PET-OMAD-S (machine-learned potential) gives ordered PdAl<sub>0.5</sub>In<sub>1.5</sub> (Pn-3m, No. 224) a transverse speed of sound in a polycrystal of 1.752 km/s and an elastic Debye temperature of 215.4 K.
PBEsol predicts that Al<sub>4</sub>Ga<sub>3</sub>InP<sub>8</sub> (R3m, No. 160) has a transverse speed of sound in a polycrystal of 3.677 km/s and an elastic Debye temperature of 442.0 K.
r2SCAN gives Hf2SiN (Immm) a transverse speed of sound in a polycrystal of 2.352 km/s and an elastic Debye temperature of 317.1 K.
PBEsol predicts that Ag<sub>2</sub>MgSiSe<sub>2</sub>S<sub>2</sub> (Pc, No. 7) has a transverse speed of sound in a polycrystal of 1.862 km/s and an elastic Debye temperature of 221.1 K.